| formula | space group | system | functional | remark | result |
|---|---|---|---|---|---|
| γ-GaSe | R3m | +1.6% uniaxial strain along [11-20], other dimensions held | rVV10 | - | strain energy per atom 1.713 meV/atom; σ (uniaxial, tension positive) 1.314 GPa |
| Be1 S2 Zn1 | P-4m2 | under biaxial strain of -1.5% in the (001) plane | WC | - | strain energy per atom 3.149 meV/atom; average in-plane stress (tensile positive) -1.954 GPa |
| Nb1 Sn1 Zr1 | I4/mmm | under biaxial strain of +2% in the (110) plane | MACE-MPA-0 (machine-learned potential) | - | strain energy per atom 17.09 meV/atom; average in-plane stress (tensile positive) 6.117 GPa |
| B1 Ba1 Br1 O3 Pb1 | P3 | under biaxial strain of -2.4% in the (0001) plane | r2SCAN-L | - | strain energy per atom 7.404 meV/atom; average in-plane stress (tensile positive) -1.984 GPa |
| Ag2 Ba1 Se4 Si1 | I-42m | under biaxial strain of +1.5% in the (001) plane | DFT (LDA) | - | strain energy per atom 3.264 meV/atom; average in-plane stress (tensile positive) 1.435 GPa |
| Ca2Au2AsP | P3m1 | +1.8% shear strain between [0001] and [11-20] | PET-MAD-S 1.6 (machine-learned potential) | doubtful | strain energy per atom 0.546 meV/atom; shear stress component 0.458 GPa |
| Mg2 Si1 | Fm-3m | -2.4% [001] uniaxial strain | PET-MAD-S 1.6 (machine-learned potential) | - | strain energy per atom 4.749 meV/atom; σ (uniaxial, tension positive) -3.008 GPa |
| C1 Ge2 Si2 Zr1 | Imm2 | +3% equibiaxial strain in (100), other strain components zero | DFT (r2SCAN) | doubtful | strain energy per atom 23.82 meV/atom |